crystal	space group	system	method	remark	result
alpha-alumina	-	C_Al-La_Al complex	hybrid DFT (HSE06)	C_Al–La_Al(+3) may not be converged; the host may rearrange around C_Al–La_Al(+3)	complex binding energy (p-type limit, EF = Ev, > 0 is attractive) -0.03 eV
monoclinic HfO2	P21/c	Ca on Hf's site next to W on Hf's site	hybrid DFT (HSE06)	the host may rearrange around Ca_Hf(0)	complex binding energy (neutral pair from neutral constituents, > 0 is attractive) 5.03 eV
monoclinic zirconia	P2_1/c	Nb_Zr-Si_Zr complex	hybrid DFT (HSE06)	-	complex binding energy ((Nb_Zr–Si_Zr)^{2+} from Nb_Zr^{+} + Si_Zr^{+}, > 0 is attractive) 0.15 eV; complex binding energy ((Nb_Zr–Si_Zr)^{+} from Nb_Zr^{+} + Si_Zr^{0}, > 0 is attractive) 0.31 eV; complex binding energy ((Nb_Zr–Si_Zr)^{0} from Nb_Zr^{0} + Si_Zr^{0}, > 0 is attractive) 0.04 eV; complex binding energy ((Nb_Zr–Si_Zr)^{-} from Nb_Zr^{-} + Si_Zr^{0}, > 0 is attractive) 0.05 eV
HfZrO4	Pc	La on Hf's site next to Ti on Hf's site, an ordered alloy	PBE0	the host may rearrange around La_Hf–Ti_Hf(+1); the host may rearrange around La_Hf(+1)	complex binding energy ((La_Hf–Ti_Hf)^{+} from La_Hf^{+} + Ti_Hf^{0}, > 0 is attractive) 0.35 eV